{"compound": "interstitial F in amorphous In-Zn oxide (In:Zn = 1:1)", "method": "HISS", "remark": "a learned potential made the glass; not checked against measurements; a lower hop is often missed; one hop doesn't show how mobile it is", "standard deviation over sites of the lowest single-hop barrier (charge -1, F moves to another place) [eV]": 0.49}
{"compound": "chlorine interstitial defect in amorphous In-Ga-Zn oxide of metal composition In:Ga:Zn = 2:2:1", "method": "HSE06 (relaxed in HSE06)", "remark": "a learned potential made the glass; not checked against measurements; a lower hop is often missed; one hop doesn't show how mobile it is", "standard deviation over sites of the lowest single-hop barrier (charge -1, Cl moves to another place) [eV]": 0.56}
{"compound": "interstitial O in amorphous In-Ga-Zn oxide (In:Ga:Zn = 1:3:2)", "method": "r²SCAN", "remark": "a learned potential made the glass; not checked against measurements; it may sooner change its charge at some sites; a lower hop is often missed", "standard deviation over sites of the lowest single-hop barrier (charge -2, the spare oxide ion moves on) [eV]": 0.47}
{"compound": "F_O defect in a-Ga-Zn-O (Ga/Zn = 2/1)", "method": "r²SCAN", "remark": "a learned potential made the glass; not checked against measurements; a lower hop is often missed; one hop doesn't show how mobile it is", "standard deviation over sites of the lowest single-hop barrier (charge +1, F moves to another place) [eV]": 0.36}